CdGeN2 [I-42d] by r²SCAN with spin–orbit coupling → valence-band spin-splitting energy 0.00 meV, spin-orbit-induced spin splitting in the conduction band 0.00 meV
Bi2Rh2La [P2_1/m] by DFT-r2SCAN → average interband dielectric loss factor ε″ over the 800–2500 nm band 34
Al3CuPd2 [P4/mmm] by DFT-r2SCAN → minimum Cu–Al interatomic distance 2.59 Å, minimum Pd–Al interatomic distance 2.62 Å
PuLiNa2I6 [R3] by r²SCAN+rVV10 → total magnetic moment per atom 0.50 μB/atom
In5AgTe8 [P-42m] by r²SCAN+rVV10 → electron effective mass in the ab plane 0.12 m0, electron effective mass along c 0.17 m0
Mg2RhIrSn4 [Amm2] by DFT-r2SCAN → modulus of rigidity (G) 44.9 GPa, Young's modulus 117 GPa, transverse contraction ratio 0.31, ρ 8.34 g/cm³, incompressibility K 101 GPa, universal elastic anisotropy index 0.52
Nb5MoSb2 [P-4m2] by DFT-r2SCAN → Sb 5p electron count per atom (filled states) 3.3, occupied Sb 5p band center relative to the Fermi level -4.57 eV
AuIr2Hf [P4/mmm] by DFT-r2SCAN → formation enthalpy -0.64 eV atom⁻¹
CsCuPu2S4 [Cmcm] by DFT-r2SCAN → cell volume per atom 25.5 A^3/atom
ZrPbO3 [R-3] by GW (G0W0@r²SCAN) → computed min. direct gap 5.08 eV, quasiparticle residue at the top of the valence band 0.78, quasiparticle weight at the conduction band minimum 0.82, computed band gap including spin-orbit coupling 4.19 eV, computed lowest direct bandgap including spin-orbit interaction 4.62 eV
Ca2Ba3As4 [C2/m] by r²SCAN+rVV10 → Ba 5d projected DOS at the Fermi level (states/eV per Ba atom) 0.018, Ca 3d projected DOS at the Fermi level (states/eV per Ca atom) 0.008, As 4s projected DOS at the Fermi level (states/eV per As atom) 0.002, As 4p projected DOS at the Fermi level (states/eV per As atom) 0.042
HgH2SCl2 [Cmc2_1] by r²SCAN+rVV10 → DOS effective mass md* of the conduction band 0.52 m0, Nc at 300 K 9.5e+18 cm^-3, ΔE to next CB 0.81 eV, hole eff. mass 3.5 m0, DOS effective mass m*_DOS (holes) 3.5 m0, effective DOS Nv (T = 300 K) 1.7e+20 cm^-3
CaTiS3O12 [R3c] by DFT-r2SCAN → pressure coefficient of the band gap dE_g/dP 67.3 meV/GPa, computed change in band gap per unit volumetric strain -4.06 eV, computed dE_g^dir/d ln V -4.06 eV, incompressibility K 60.3 GPa
Zn6ZrSc [Amm2] by DFT-r2SCAN → mean Bader basin volume V_Bader of Sc 11.4 Å³, mean Bader basin volume V_Bader of Zr 15.2 Å³, mean Bader basin volume V_Bader of Zn 16.9 Å³
SrNiReO6 [C2] by r²SCAN+U → total magnetic moment per atom 0.11 μB/atom
BaMgF4 [Cmc21] by DFT-r2SCAN → elastic stiffness constant C11 142 GPa, elastic stiffness constant C12 34.9 GPa, elastic stiffness constant C13 66.9 GPa, elastic stiffness constant C22 81.0 GPa, elastic stiffness constant C23 27.1 GPa, elastic stiffness constant C33 102 GPa